Calculated properties

1. isolated neutral Ga–Ir atom pair, zero of energy at infinitely separated atoms, lowest electronic state obtained: scalar-relativistic LDA (remark: not checked against measurements) interatomic potential at 0.35 Å 8246.9 eV, interatomic potential at 0.4 Å 5609.1 eV, interatomic potential at 0.45 Å 3947.1 eV, interatomic potential at 0.5 Å 2833.6 eV, interatomic potential at 0.6 Å 1481.8 eV, interatomic potential at 0.7 Å 809.5 eV